DFT-r2SCAN run on LuAsSe (Pnma) finished: imaginary part of the interband dielectric function at 3 eV = 5.6, imaginary part of the interband dielectric function at 5 eV = 11